| compound | case | functional | remark | shortest bond from adsorbate W to surface Rh [Å] |
|---|---|---|---|---|
| WCl5 adsorbate on the clean (111) surface of rhodium | adsorbed as the whole molecule, 1.01 per square nanometre | rev-vdW-DF2 | the clean slab may have lower forms; at best metastable, as a reacted form is lower in r2SCAN+rVV10 | 2.46 |